| crystal | space group | system | method | remark | result |
|---|---|---|---|---|---|
| SrYAgS₃ | C2/m, no. 12 | electrons | r2SCAN + spin-orbit coupling | - | Seebeck coefficient (1e+18 cm⁻³ doping, 300 K) -406 μV/K; Seebeck coefficient (1e+19 cm⁻³ doping, 300 K) -216 μV/K; Seebeck coefficient (1e+20 cm⁻³ doping, 300 K) -71 μV/K |
| In₂SnS | I-42d, no. 122 | holes | r2SCAN + spin-orbit coupling | The undoped crystal's own electrons and holes change the coefficient by 10 μV/K or more up to 10¹⁹ per cm³ at 300 K, up to 10²⁰ at 600 K and up to 10²⁰ at 900 K, and the second set's often at heavier doping and lower temperature too. Those values, of which some even have their sign reversed, hang on the gap, and on giving electrons and holes the same relaxation time. r2SCAN can close a real gap. HSE06 gives these bands a gap of 0.25 eV | Seebeck coefficient (1e+18 cm⁻³ doping, 300 K) -43 μV/K; Seebeck coefficient (1e+19 cm⁻³ doping, 300 K) 145 μV/K; Seebeck coefficient (1e+20 cm⁻³ doping, 300 K) 183 μV/K; Seebeck coefficient (1e+21 cm⁻³ doping, 300 K) 77 μV/K |
| CsAgCl3 | I4/mmm | holes | HSE06 + spin-orbit coupling | - | Seebeck coefficient (1e+18 cm⁻³ doping, 300 K) -5 μV/K; Seebeck coefficient (1e+19 cm⁻³ doping, 300 K) -5 μV/K; Seebeck coefficient (1e+20 cm⁻³ doping, 300 K) -5 μV/K; Seebeck coefficient (1e+21 cm⁻³ doping, 300 K) 2 μV/K |
| Y₃TaO₇ | P-1, no. 2 | holes | HSE06 + spin-orbit coupling | - | Seebeck coefficient (1e+18 cm⁻³ doping, 300 K) 681 μV/K; Seebeck coefficient (1e+19 cm⁻³ doping, 300 K) 483 μV/K; Seebeck coefficient (1e+20 cm⁻³ doping, 300 K) 289 μV/K; Seebeck coefficient (1e+21 cm⁻³ doping, 300 K) 118 μV/K |
| As₈Te₉ | R-3m, no. 166 | holes | HSE06 + spin-orbit coupling | - | Seebeck coefficient (1e+18 cm⁻³ doping, 300 K) -67 μV/K; Seebeck coefficient (1e+19 cm⁻³ doping, 300 K) -50 μV/K; Seebeck coefficient (1e+20 cm⁻³ doping, 300 K) 73 μV/K; Seebeck coefficient (1e+21 cm⁻³ doping, 300 K) 40 μV/K |
| Ag₄ZrSe₄ | I-42m, no. 121 | electrons | r2SCAN + spin-orbit coupling | - | Seebeck coefficient (1e+18 cm⁻³ doping, 300 K) -360 μV/K; Seebeck coefficient (1e+19 cm⁻³ doping, 300 K) -174 μV/K; Seebeck coefficient (1e+20 cm⁻³ doping, 300 K) -51 μV/K |
| Rb₃SiF₇ | P4/mbm, no. 127 | electrons | HSE06 + spin-orbit coupling | - | Seebeck coefficient (1e+18 cm⁻³ doping, 300 K) -402 μV/K; Seebeck coefficient (1e+19 cm⁻³ doping, 300 K) -213 μV/K; Seebeck coefficient (1e+20 cm⁻³ doping, 300 K) -71 μV/K |
| KScS₂ | R-3m, no. 166 | holes | HSE06 + spin-orbit coupling | - | Seebeck coefficient (1e+18 cm⁻³ doping, 300 K) 509 μV/K; Seebeck coefficient (1e+19 cm⁻³ doping, 300 K) 317 μV/K; Seebeck coefficient (1e+20 cm⁻³ doping, 300 K) 162 μV/K; Seebeck coefficient (1e+21 cm⁻³ doping, 300 K) 43 μV/K |
| LaGaF₆ | Fm-3m, no. 225 | electrons | r2SCAN + spin-orbit coupling | The electrons are so heavy that they may hop rather than move in bands, which the calculation assumes | Seebeck coefficient (1e+18 cm⁻³ doping, 300 K) -810 μV/K; Seebeck coefficient (1e+19 cm⁻³ doping, 300 K) -612 μV/K; Seebeck coefficient (1e+20 cm⁻³ doping, 300 K) -413 μV/K; Seebeck coefficient (1e+21 cm⁻³ doping, 300 K) -210 μV/K |
| ZrSnF₆ | P2/c, no. 13 | holes | r2SCAN + spin-orbit coupling | - | Seebeck coefficient (1e+18 cm⁻³ doping, 300 K) 560 μV/K; Seebeck coefficient (1e+19 cm⁻³ doping, 300 K) 364 μV/K; Seebeck coefficient (1e+20 cm⁻³ doping, 300 K) 183 μV/K; Seebeck coefficient (1e+21 cm⁻³ doping, 300 K) 83 μV/K |
| YCuSnSeS₂ | Cmcm, no. 63 | electrons | r2SCAN + spin-orbit coupling | The undoped crystal's own electrons and holes change the coefficient by 10 μV/K or more up to 10¹⁸ per cm³ at 900 K, and the second set's often at heavier doping and lower temperature too. Those values hang on the gap, and on giving electrons and holes the same relaxation time. r2SCAN usually makes a gap too narrow. HSE06 gives these bands a gap of 1.69 eV | Seebeck coefficient (1e+18 cm⁻³ doping, 300 K) -568 μV/K; Seebeck coefficient (1e+19 cm⁻³ doping, 300 K) -370 μV/K; Seebeck coefficient (1e+20 cm⁻³ doping, 300 K) -178 μV/K; Seebeck coefficient (1e+21 cm⁻³ doping, 300 K) -35 μV/K |
| Ca₅Ga₂As₆ | Pbam, no. 55 | holes | r2SCAN + spin-orbit coupling | The undoped crystal's own electrons and holes change the coefficient by 10 μV/K or more up to 10¹⁹ per cm³ at 600 K and up to 10²⁰ at 900 K, and the second set's often at heavier doping and lower temperature too. Those values, of which some even have their sign reversed, hang on the gap, and on giving electrons and holes the same relaxation time. r2SCAN usually makes a gap too narrow. HSE06 gives these bands a gap of 0.69 eV | Seebeck coefficient (1e+18 cm⁻³ doping, 300 K) 545 μV/K; Seebeck coefficient (1e+19 cm⁻³ doping, 300 K) 349 μV/K; Seebeck coefficient (1e+20 cm⁻³ doping, 300 K) 158 μV/K; Seebeck coefficient (1e+21 cm⁻³ doping, 300 K) 12 μV/K |
| germanium(II) telluride | Pnma, no. 62 | holes | HSE06 + spin-orbit coupling | - | Seebeck coefficient (1e+18 cm⁻³ doping, 300 K) 416 μV/K; Seebeck coefficient (1e+19 cm⁻³ doping, 300 K) 225 μV/K; Seebeck coefficient (1e+20 cm⁻³ doping, 300 K) 81 μV/K; Seebeck coefficient (1e+21 cm⁻³ doping, 300 K) 26 μV/K |
| Zn3InGaO6 | R3m | electrons | HSE06 + spin-orbit coupling | - | Seebeck coefficient (1e+18 cm⁻³ doping, 300 K) -317 μV/K; Seebeck coefficient (1e+19 cm⁻³ doping, 300 K) -139 μV/K; Seebeck coefficient (1e+20 cm⁻³ doping, 300 K) -36 μV/K |
| RbAlAs₂O₇ | P-1, no. 2 | electrons | HSE06 + spin-orbit coupling | - | Seebeck coefficient (1e+18 cm⁻³ doping, 300 K) -398 μV/K; Seebeck coefficient (1e+19 cm⁻³ doping, 300 K) -208 μV/K; Seebeck coefficient (1e+20 cm⁻³ doping, 300 K) -66 μV/K |
| aluminate sodalite Sr₄Al₆O₁₂S | - | electrons | r2SCAN + spin-orbit coupling | - | Seebeck coefficient (1e+18 cm⁻³ doping, 300 K) -386 μV/K; Seebeck coefficient (1e+19 cm⁻³ doping, 300 K) -197 μV/K; Seebeck coefficient (1e+20 cm⁻³ doping, 300 K) -60 μV/K |
| TmAgTe2 | P-421m | electrons | r2SCAN + spin-orbit coupling | The undoped crystal's own electrons and holes change the coefficient by 10 μV/K or more up to 10¹⁸ per cm³ at 900 K, and the second set's often at heavier doping and lower temperature too. Those values hang on the gap, and on giving electrons and holes the same relaxation time. r2SCAN usually makes a gap too narrow. In the DFT code and without spin-orbit coupling, HSE06 gives these bands a gap of 1.40 eV | Seebeck coefficient (1e+18 cm⁻³ doping, 300 K) -493 μV/K; Seebeck coefficient (1e+19 cm⁻³ doping, 300 K) -301 μV/K; Seebeck coefficient (1e+20 cm⁻³ doping, 300 K) -139 μV/K; Seebeck coefficient (1e+21 cm⁻³ doping, 300 K) -45 μV/K |
| BeCdGe₂As₄ | I-4, no. 82 | holes | HSE06 + spin-orbit coupling | - | Seebeck coefficient (1e+18 cm⁻³ doping, 300 K) 365 μV/K; Seebeck coefficient (1e+19 cm⁻³ doping, 300 K) 206 μV/K; Seebeck coefficient (1e+20 cm⁻³ doping, 300 K) 101 μV/K; Seebeck coefficient (1e+21 cm⁻³ doping, 300 K) 40 μV/K |
| Ba4Zr3TiO12 | I4mm | electrons | HSE06 + spin-orbit coupling | - | Seebeck coefficient (1e+18 cm⁻³ doping, 300 K) -537 μV/K; Seebeck coefficient (1e+19 cm⁻³ doping, 300 K) -344 μV/K; Seebeck coefficient (1e+20 cm⁻³ doping, 300 K) -179 μV/K; Seebeck coefficient (1e+21 cm⁻³ doping, 300 K) -63 μV/K |
| BaAgAuSiTe4 | C2 | holes | r2SCAN + spin-orbit coupling | The undoped crystal's own electrons and holes change the coefficient by 10 μV/K or more up to 10¹⁸ per cm³ at 300 K, up to 10¹⁹ at 600 K and up to 10¹⁹ at 900 K, and the second set's often at heavier doping and lower temperature too. Those values hang on the gap, and on giving electrons and holes the same relaxation time. r2SCAN usually makes a gap too narrow. HSE06 gives these bands a gap of 0.44 eV | Seebeck coefficient (1e+18 cm⁻³ doping, 300 K) 440 μV/K; Seebeck coefficient (1e+19 cm⁻³ doping, 300 K) 268 μV/K; Seebeck coefficient (1e+20 cm⁻³ doping, 300 K) 83 μV/K |
| Ba₂MgP₂ | Ibam, no. 72 | holes | r2SCAN + spin-orbit coupling | The undoped crystal's own electrons and holes change the coefficient by 10 μV/K or more up to 10¹⁸ per cm³ at 900 K, and the second set's often at heavier doping and lower temperature too. Those values hang on the gap, and on giving electrons and holes the same relaxation time. r2SCAN usually makes a gap too narrow. HSE06 gives these bands a gap of 1.27 eV | Seebeck coefficient (1e+18 cm⁻³ doping, 300 K) 414 μV/K; Seebeck coefficient (1e+19 cm⁻³ doping, 300 K) 228 μV/K; Seebeck coefficient (1e+20 cm⁻³ doping, 300 K) 121 μV/K; Seebeck coefficient (1e+21 cm⁻³ doping, 300 K) 61 μV/K |
| Ba2ZnN2 | I4/mmm | electrons | HSE06 + spin-orbit coupling | - | Seebeck coefficient (1e+18 cm⁻³ doping, 300 K) -518 μV/K; Seebeck coefficient (1e+19 cm⁻³ doping, 300 K) -321 μV/K; Seebeck coefficient (1e+20 cm⁻³ doping, 300 K) -140 μV/K; Seebeck coefficient (1e+21 cm⁻³ doping, 300 K) -36 μV/K |
| neodymium oxide chloride | P4/nmm, no. 129 | holes | r2SCAN + spin-orbit coupling | - | Seebeck coefficient (1e+18 cm⁻³ doping, 300 K) 756 μV/K; Seebeck coefficient (1e+19 cm⁻³ doping, 300 K) 558 μV/K; Seebeck coefficient (1e+20 cm⁻³ doping, 300 K) 365 μV/K; Seebeck coefficient (1e+21 cm⁻³ doping, 300 K) 188 μV/K |
| ScPtP | Pnma, no. 62 | electrons | HSE06 + spin-orbit coupling | - | Seebeck coefficient (1e+18 cm⁻³ doping, 300 K) -7 μV/K; Seebeck coefficient (1e+19 cm⁻³ doping, 300 K) -8 μV/K; Seebeck coefficient (1e+20 cm⁻³ doping, 300 K) -14 μV/K; Seebeck coefficient (1e+21 cm⁻³ doping, 300 K) -14 μV/K |
| strontium niobium oxynitride | Ima2, no. 46 | holes | r2SCAN + spin-orbit coupling | - | Seebeck coefficient (1e+18 cm⁻³ doping, 300 K) 677 μV/K; Seebeck coefficient (1e+19 cm⁻³ doping, 300 K) 479 μV/K; Seebeck coefficient (1e+20 cm⁻³ doping, 300 K) 284 μV/K; Seebeck coefficient (1e+21 cm⁻³ doping, 300 K) 108 μV/K |
| CuCdAlS₃ | Cm, no. 8 | electrons | HSE06 + spin-orbit coupling | - | Seebeck coefficient (1e+18 cm⁻³ doping, 300 K) -302 μV/K; Seebeck coefficient (1e+19 cm⁻³ doping, 300 K) -128 μV/K; Seebeck coefficient (1e+20 cm⁻³ doping, 300 K) -34 μV/K |
| alpha-NaFeO2-type SrHfN₂ | R-3m, no. 166 | electrons | HSE06 + spin-orbit coupling | - | Seebeck coefficient (1e+18 cm⁻³ doping, 300 K) -461 μV/K; Seebeck coefficient (1e+19 cm⁻³ doping, 300 K) -267 μV/K; Seebeck coefficient (1e+20 cm⁻³ doping, 300 K) -101 μV/K; Seebeck coefficient (1e+21 cm⁻³ doping, 300 K) -25 μV/K |
| Ga₂GeSe | I-42d, no. 122 | electrons | HSE06 + spin-orbit coupling | - | Seebeck coefficient (1e+18 cm⁻³ doping, 300 K) -164 μV/K; Seebeck coefficient (1e+19 cm⁻³ doping, 300 K) -50 μV/K; Seebeck coefficient (1e+20 cm⁻³ doping, 300 K) -72 μV/K |
| Sr4PtTi3O12 | P4/m | holes | HSE06 + spin-orbit coupling | - | Seebeck coefficient (1e+18 cm⁻³ doping, 300 K) 652 μV/K; Seebeck coefficient (1e+19 cm⁻³ doping, 300 K) 454 μV/K; Seebeck coefficient (1e+20 cm⁻³ doping, 300 K) 260 μV/K; Seebeck coefficient (1e+21 cm⁻³ doping, 300 K) 81 μV/K |
| titanium(IV) oxide | Pnma, no. 62 | holes | HSE06 + spin-orbit coupling | - | Seebeck coefficient (1e+18 cm⁻³ doping, 300 K) 727 μV/K; Seebeck coefficient (1e+19 cm⁻³ doping, 300 K) 529 μV/K; Seebeck coefficient (1e+20 cm⁻³ doping, 300 K) 332 μV/K; Seebeck coefficient (1e+21 cm⁻³ doping, 300 K) 152 μV/K |
| Sn4SeS3 | Pm | holes | r2SCAN + spin-orbit coupling | The undoped crystal's own electrons and holes change the coefficient by 10 μV/K or more up to 10¹⁸ per cm³ at 900 K, and the second set's often at heavier doping and lower temperature too. Those values hang on the gap, and on giving electrons and holes the same relaxation time. r2SCAN usually makes a gap too narrow. HSE06 gives these bands a gap of 0.99 eV | Seebeck coefficient (1e+18 cm⁻³ doping, 300 K) 496 μV/K; Seebeck coefficient (1e+19 cm⁻³ doping, 300 K) 297 μV/K; Seebeck coefficient (1e+20 cm⁻³ doping, 300 K) 99 μV/K; Seebeck coefficient (1e+21 cm⁻³ doping, 300 K) 35 μV/K |
| zircon-type cerium(IV) orthosilicate | - | holes | HSE06 + spin-orbit coupling | - | Seebeck coefficient (1e+18 cm⁻³ doping, 300 K) 744 μV/K; Seebeck coefficient (1e+19 cm⁻³ doping, 300 K) 546 μV/K; Seebeck coefficient (1e+20 cm⁻³ doping, 300 K) 348 μV/K; Seebeck coefficient (1e+21 cm⁻³ doping, 300 K) 155 μV/K |